DFT results

Task: estimate the r2SCAN+rVV10 result for C14H12O4 (P-1).
Answer: average volume per atom 9.0 Å3/atom

Task: estimate the r2SCAN+rVV10 result for CsK2LiBr4 (Cmcm).
Answer: mean Bader atomic volume of cesium 41.1 Å^3, mean Bader atomic volume of potassium 21.4 Å^3, mean Bader atomic volume of lithium 3.9 Å^3 and mean Bader atomic volume of bromine 47.3 Å^3

Q: What does r²SCAN give for K6HgF8 (R-3)?
A: The Hg–F nearest-neighbor distance is 2.32 Å and the K–F nearest-neighbor distance is 2.64 Å.

Q: What does r²SCAN give for FeCoIr (I4mm)?
A: The saturation magnetization is 1.81 T and the spin polarization at the Fermi level is -40 %.

Task: estimate the r²SCAN result for Zr7Ta (Fm-3m).
Answer: DOS at E_F with SOC 1.34 per eV per atom and binding energy per atom relative to free atoms (SOC included) 5.69 eV atom⁻¹

Q: What does r²SCAN give for CaHfCu2 (P4/mmm)?
A: The λ at the reflectance dip is 430 nm and the reflectivity at the bottom of the spectral dip is 33 %.

Q: What does r2SCAN+U give for Cu3ZnNi4O12 (Im-3)?
A: The D(E_F) is 0.18 per eV per atom.

Q: What does r²SCAN give for NiPd3 (Pmm2)?
A: The CIELAB lightness L* is 84, the CIELAB a* is 0.00, the b* value is 3 and the C* value in CIELAB color space is 3.

Task: estimate the r2SCAN+rVV10 result for SrInP (P3m1).
Answer: distance to the convex hull 97 meV/atom, E_coh 3.55 eV atom⁻¹ and density ρ 4.60 g/cm³

Q: What does r2SCAN+rVV10 give for Ca4Rh2CuZn (P-6m2)?
A: The unscreened Drude plasma energy is 3.40 eV, the lowest unscreened intraband plasma energy over electric-field directions is 3.25 eV, the energy of the lowest-lying plasmon is 8.92 eV, the −Re(ε)/Im(ε) at a wavelength of 633 nm is 0.23, the fraction of incident sunlight absorbed by an opaque specimen is 43 % and the daylight transmittance of a 10 nm film is 37 %.

Task: estimate the r²SCAN result for Sc6CoRu5 (Immm).
Answer: elastic stiffness C44 44.4 GPa, elastic stiffness C55 80.6 GPa and elastic stiffness C66 45.0 GPa

Q: What does r²SCAN give for Y5In2As (I4/mcm)?
A: The ΔE_f is -0.67 eV atom⁻¹.

Task: estimate the r²SCAN result for Sc5Si3 (P63/mcm).
Answer: 400–700 nm absorption cross section per volume of a sphere in water in the small-particle limit 16 μm²/μm³ and 700–1350 nm absorption cross section per volume of a sphere in water in the small-particle limit 4.5 μm²/μm³

Q: What does r²SCAN give for Mn2Co2NiRhGa2 (P-4m2)?
A: The modulus of rigidity is 85.8 GPa, the Young's modulus of elasticity is 222 GPa, the negative ratio of transverse to axial strain is 0.29, the density ρ is 8.94 g/cm³, the B is 178 GPa and the elastic anisotropy index Aᵁ is 1.7.

Task: estimate the r2SCAN+U result for Co4InO8 (Cm).
Answer: n(O 2p) per atom summed over filled states 4.9 and centroid of the occupied O 2p PDOS (E_VBM = 0) -3.41 eV

Task: estimate the r²SCAN result for FeB4 (P63/mmc).
Answer: ΔE_f -0.05 eV atom⁻¹

Q: What does r²SCAN give for Sr3Rh2 (Cmmm)?
A: The average volume per atom is 32.5 Å3/atom.

Task: estimate the HSE06 result for BaCuPaS4 (P21/m).
Answer: calculated band-gap energy 1.51 eV

Q: What does r²SCAN give for SrRuSbO6 (P312)?
A: The mean Bader atomic volume of strontium is 17.8 Å^3, the mean Bader atomic volume of ruthenium is 10.0 Å^3, the mean Bader atomic volume of antimony is 9.2 Å^3 and the mean Bader atomic volume of oxygen is 15.2 Å^3.

Task: estimate the r²SCAN result for KTi5S8 (C2/m).
Answer: average volume per atom 18.9 Å3/atom

Q: What does r²SCAN give for Ba2SrNp3N8 (R3m)?
A: The valence-band hole effective mass within the ab plane is 25 m_e and the hole eff. mass (c direction) is 5.5 m_e.

Task: estimate the r²SCAN result for Ca5Ta4O15 (P-3m1).
Answer: m_e* 1.30 m_e

Task: estimate the r²SCAN result for In3VO7 (Cmcm).
Answer: mean net atomic charge of In from Bader analysis 1.97 e, mean net atomic charge of V from Bader analysis 2.40 e and mean net atomic charge of O from Bader analysis -1.19 e

Q: What does r2SCAN+rVV10 give for AgBiS2 (R-3m)?
A: The electric field gradient V_zz at Ag is -22.5 ×10²¹ V/m², the (V_xx − V_yy)/V_zz at the Ag site is 0.00, the electric field gradient V_zz at Bi is 3.43 ×10²¹ V/m², the (V_xx − V_yy)/V_zz at the Bi site is 0.00, the Bi quadrupolar coupling magnitude is 35.0 MHz and the frequency of the uppermost Bi NQR line is 5.84 MHz.

Q: What does r²SCAN give for TiRuPtGa (I-4m2)?
A: The imaginary dielectric function ε_2 (interband only) at 3 eV is 29 and the imaginary dielectric function ε_2 (interband only) at 5 eV is 8.2.

Q: What does r²SCAN give for YVSi (P4/nmm)?
A: The plasma frequency ω_p is 3.06 eV, the root mean square (RMS) electron velocity on the Fermi surface is 4.05 ×10⁵ m/s, the ρ·λ is 21.8 ×10⁻¹⁶ Ω m², the minimum plasma frequency is 1.90 eV, the highest plasma frequency ω_p in any direction is 3.50 eV and the resistivity–mean free path product along the best axis is 16.9 ×10⁻¹⁶ Ω m².

Task: estimate the r2SCAN+U shifted to the HSE06 gap result for LiZn2V3O8 (C2/c).
Answer: static refractive index n(0) 2.30, high-frequency relative permittivity 5.27, index of refraction at 589 nm 2.68, birefringence in the long-wavelength limit 0.402, 589 nm birefringence 0.983 and optical absorption edge at 1 μm⁻¹ (direct transitions only) 2.23 eV

Q: What does r²SCAN give for Sc6CoGa2 (P-62m)?
A: The normalized volume derivative of the magnetic moment, (V/M)(dM/dV) is 0.49 and the B is 76.5 GPa.

Q: What does r²SCAN give for NbVNiIr (Pmmm)?
A: The mean net atomic charge of Nb from Bader analysis is 1.06 e, the mean net atomic charge of V from Bader analysis is 0.97 e, the mean net atomic charge of Ni from Bader analysis is -0.51 e and the mean net atomic charge of Ir from Bader analysis is -1.51 e.

Task: estimate the r2SCAN+U result for Cs3MoF6 (Fm-3m).
Answer: magnetic moment at the Mo site 1.74 Bohr magnetons and magnetic moment at the F site 0.03 Bohr magnetons

Task: estimate the r²SCAN result for Y6Pd5Cu (Cmmm).
Answer: n(Y 4d) per atom summed over filled states 2.0, occupied Y 4d band center relative to the Fermi level -2.35 eV, n(Pd 4d) per atom summed over filled states 9.3, occupied Pd 4d band center relative to the Fermi level -3.44 eV, n(Cu 3d) per atom summed over filled states 9.7 and occupied Cu 3d band center relative to the Fermi level -3.12 eV

Task: estimate the r²SCAN result for Fe3Rh4In (P4/mmm).
Answer: B_0 199 GPa